Simulation summary

[one-shot HSE06 on r2SCAN+rVV10 orbitals and geometries] free-standing (001) slab of antipolar orthorhombic (Pbca) ZrO2 with 6 cation layers, indexed on a 10.1 × 5.3 × 5.1 Å cell, bare, doped with 2 N for O and 1 O vacancy per 53 Å² cell, dopants in the second cation layer (remark: not checked against measurements; includes a lasting rearrangement of the host; includes a move of the O vacancy to the surface; the k-mesh can miss a band edge): ionisation potential of the dopant-side surface = 8.03 eV, far-side ionization potential (IP) = 7.31 eV, electron affinity of the surface near the dopants = 3.39 eV, far-side electron affinity = 2.68 eV, calculated energy band gap (counting any surface states) = 4.6 eV
[r2SCAN+rVV10] substrate-free Hf0.5Zr0.5O2 film with a thickness of 8 cation layers, cut parallel to the (101) plane of the polar Pca21 crystal, 3 HCl adsorbed for every 37 Å² of each face, alternately stacked Hf and Zr planes, polar direction parallel to c (remark: not checked against measurements; it may have no barrier to the lower form; sensitive to the arrangement of H; only metastable; the k-mesh can miss a band edge): ionization energy (IE) of the surface toward which the polarization points = 7.06 eV, ionisation energy at the polarisation's negative face = 7.56 eV, electron affinity of the positive polar surface = 4.32 eV, electron affinity of the negative polar surface = 4.81 eV, calculated energy band gap (counting any surface states) = 2.8 eV